DFT results

ZrNbTaAu2 in Cmcm, #63
functional: PET-MAD-S 1.6 (machine-learned potential)
arithmetic mean of the Voigt and Reuss shear moduli: 49.34 GPa
isotropic Young's modulus in the Voigt–Reuss–Hill (VRH) scheme: 132.5 GPa
largest normal-mode wavenumber at the simulation cell's Brillouin-zone center: 189.7 cm-1
energy of mixing ΔE_mix (reference states: Nb2TaAu2 and Zr2TaAu2, both in space group I4/mmm): -13.63 meV per atom
ν (Hill average): 0.343
isotropic aggregate VP: 3.891 km s⁻¹

Rh4Ni2In2BC in I4/mmm
functional: PET-OMat-S (machine-learned potential)
arithmetic mean of the Voigt and Reuss shear moduli: 66.20 GPa
isotropic Young's modulus in the Voigt–Reuss–Hill (VRH) scheme: 177.7 GPa
largest normal-mode wavenumber at the simulation cell's Brillouin-zone center: 674.1 cm-1
energy of mixing ΔE_mix (reference states: Rh2NiInB and Rh2NiInC, both in space group P4/mmm): -5.192 meV per atom
ν (Hill average): 0.342
isotropic aggregate VP: 5.325 km s⁻¹

Ta5W3 in R32, #155
functional: EAM (force field)
arithmetic mean of the Voigt and Reuss shear moduli: 89.25 GPa
isotropic Young's modulus in the Voigt–Reuss–Hill (VRH) scheme: 236.5 GPa
largest normal-mode wavenumber at the simulation cell's Brillouin-zone center: 246.1 cm-1
mixing energy relative to Ta and W in the Pm-3n structure: -10.27 meV per atom
ν (Hill average): 0.325
isotropic aggregate VP: 4.456 km s⁻¹

MnRuCoSi in F-43m, #216
functional: MACE-MPA-0 (machine-learned potential)
arithmetic mean of the Voigt and Reuss shear moduli: 103.5 GPa
isotropic Young's modulus in the Voigt–Reuss–Hill (VRH) scheme: 266.7 GPa
elastic stiffness constant C11: 312.0 GPa
elastic stiffness constant C12: 159.8 GPa
elastic stiffness constant C44: 127.2 GPa
ν (Hill average): 0.289

Sc2Zn3Al in P63/mmc, #194
functional: MACE-MPA-0 (machine-learned potential)
arithmetic mean of the Voigt and Reuss shear moduli: 46.57 GPa
isotropic Young's modulus in the Voigt–Reuss–Hill (VRH) scheme: 116.2 GPa
elastic stiffness constant C11: 146.6 GPa
elastic stiffness constant C12: 41.66 GPa
elastic stiffness constant C13: 48.12 GPa
elastic stiffness constant C33: 124.1 GPa

MoRh2Cu in I4/mmm, #139
functional: MACE-MPA-0 (machine-learned potential)
arithmetic mean of the Voigt and Reuss shear moduli: 105.3 GPa
isotropic Young's modulus in the Voigt–Reuss–Hill (VRH) scheme: 276.1 GPa
elastic stiffness constant C11: 341.6 GPa
elastic stiffness constant C12: 207.7 GPa
elastic stiffness constant C13: 195.7 GPa
elastic stiffness constant C33: 306.8 GPa

RuFeP4 in P2/m, #10
functional: DFT-PBEsol
arithmetic mean of the Voigt and Reuss shear moduli: 154.2 GPa
isotropic Young's modulus in the Voigt–Reuss–Hill (VRH) scheme: 368.9 GPa
ν (Hill average): 0.196
isotropic aggregate VP: 8.362 km s⁻¹
shear sound speed (polycrystalline): 5.143 km s⁻¹

SrNiSi2 in R-3m, #166
functional: MACE-MPA-0 (machine-learned potential)
arithmetic mean of the Voigt and Reuss shear moduli: 52.19 GPa
isotropic Young's modulus in the Voigt–Reuss–Hill (VRH) scheme: 129.5 GPa
elastic stiffness constant C11: 198.8 GPa
elastic stiffness constant C12: 65.46 GPa
elastic stiffness constant C13: 35.44 GPa
elastic stiffness constant C33: 115.5 GPa

Cu8As in I4/mmm, #139
functional: MACE-MPA-0 (machine-learned potential)
arithmetic mean of the Voigt and Reuss shear moduli: 36.56 GPa
isotropic Young's modulus in the Voigt–Reuss–Hill (VRH) scheme: 99.85 GPa
elastic stiffness constant C11: 185.1 GPa
elastic stiffness constant C12: 70.93 GPa
elastic stiffness constant C13: 113.5 GPa
elastic stiffness constant C33: 148.4 GPa

HfZrTi2As2 in I4mm, #107
functional: PET-OMAD-S (machine-learned potential)
arithmetic mean of the Voigt and Reuss shear moduli: 58.98 GPa
isotropic Young's modulus in the Voigt–Reuss–Hill (VRH) scheme: 153.7 GPa
elastic stiffness constant C11: 177.7 GPa
elastic stiffness constant C12: 125.7 GPa
elastic stiffness constant C13: 81.51 GPa
elastic stiffness constant C33: 235.1 GPa

Ca4Pt3Ag in R-3m, #166
functional: MACE-MPA-0 (machine-learned potential)
arithmetic mean of the Voigt and Reuss shear moduli: 24.62 GPa
isotropic Young's modulus in the Voigt–Reuss–Hill (VRH) scheme: 65.27 GPa
elastic stiffness constant C11: 97.58 GPa
elastic stiffness constant C12: 47.80 GPa
elastic stiffness constant C13: 40.18 GPa
elastic stiffness constant C33: 109.9 GPa

Mg2CdS2Se in Cmc21, #36
functional: PET-MAD-S 1.6 (machine-learned potential)
arithmetic mean of the Voigt and Reuss shear moduli: 17.98 GPa
isotropic Young's modulus in the Voigt–Reuss–Hill (VRH) scheme: 48.67 GPa
ν (Hill average): 0.353
isotropic aggregate VP: 4.815 km s⁻¹
shear sound speed (polycrystalline): 2.293 km s⁻¹
elastic Debye temperature θD: 264.0 K